First-principles data

the orthorhombic silver indium iodide AgIn2I3 (102) surface (No. 62) was studied in r2SCAN+rVV10, where its surface energy equals 0.21 J/m^2.